Simulation summary

Calculations on monoclinic KSb3O5 in No. 14 with r²SCAN yield a dNN(Sb–O) of 1.95 Å and a dNN(K–O) of 2.70 Å. Calculations on monoclinic FeNiSi2 in No. 8 with r²SCAN yield a dNN(Ni–Si) of 2.31 Å and a dNN(Fe–Si) of 2.32 Å. With r2SCAN+rVV10, we obtain for tetragonal Sc2SnTe in No. 141 a dNN(Sc–Sn) of 2.89 Å and a dNN(Sc–Te) of 2.93 Å. With r²SCAN, we obtain for tetragonal Nb2Pd3 in No. 139 a dNN(Nb–Pd) of 2.79 Å and a closest Pd–Pd contact distance of 2.82 Å.